First-principles data

cerium carbodiimide (C2/m) by r2SCAN meta-GGA => magnetisation 0.15 T
Hf3TiO8 (P-1) by r2SCAN meta-GGA => elastic constant (C45) -11.2 GPa, elastic constant (C46) -0.5 GPa, elastic constant (C56) 23.3 GPa
K3CaV2O8 (C2/m) by r2SCAN meta-GGA => electron mass (at 16° from [101]) 17 m_e, electron mass (along b) 27 m_e
CoTe6O13 (P-1) by r2SCAN+U => hole mass (at 10° from [10−1]) 11 m_e, hole mass (at 12° from [110]) 38 m_e
Hf2AuZn (P4/mmm) by r2SCAN meta-GGA => resistivity times mean free path along worst axis 13.1 ×10⁻¹⁶ Ω m², spin polarisation of current -1 %
C17H12N2O (P-1) by r2SCAN+rVV10 shifted to the HSE06 gap => refractive index at 589 nm (at 9° from a) 1.59, refractive index at 589 nm (at 43° from b) 2.01, refractive index at 589 nm (at 27° from c) 2.46
C8H8Ag2N4O5S (P-1) by r2SCAN+rVV10 => electrons per atom (filled shells, N 2p) 3.0, band centre from the valence band top (filled shells, N 2p) -5.15 eV, electrons per atom (filled shells, H 1s) 0.6, band centre from the valence band top (filled shells, H 1s) -6.92 eV, electrons per atom (filled shells, S 3p) 1.2, band centre from the valence band top (filled shells, S 3p) -6.59 eV
CsAg2CeF8 (I422) by HSE06 hybrid DFT => sizes of the largest moments within atomic spheres (Ag) 0.34 μB
Nb5Ir7 (Pmm2) by r2SCAN meta-GGA => colour CIELAB (L*) 81, colour CIELAB (a*) 1, colour CIELAB (b*) 1, colour CIELAB (C*) 1
Tl2CuI2F2 (P-1) by r2SCAN+U+rVV10 => mean Bader basin volume (Tl) 28.7 Å³, mean Bader basin volume (Cu) 12.0 Å³, mean Bader basin volume (I) 41.3 Å³, mean Bader basin volume (F) 13.9 Å³
MnV2Se2S2 (C2/m) by r2SCAN shifted to the HSE06 gap => computed onset above band gap 0.39 eV, onset of direct absorption at 10 per μm 1.58 eV, direct absorption at 589 nm 18 per μm, efficiency of an ideal solar cell 0.5 μm thick by direct absorption 21.5 %
C6H14N2O10 (P-1) by r2SCAN + spin-orbit coupling => valence spin splitting 0.00 meV, valence spin splitting coefficient α 0.00 eV Å, conduction spin splitting 0.00 meV, conduction spin splitting coefficient α 0.00 eV Å